Simulation summary

BiGeTe₂ (R3̄m)
functional: r2SCAN+rVV10
net magnetic moment: 0.00 μB per atom

Sn₃As₂ (R3̄m)
functional: optB86b-vdW
net magnetic moment: 0.00 μB per atom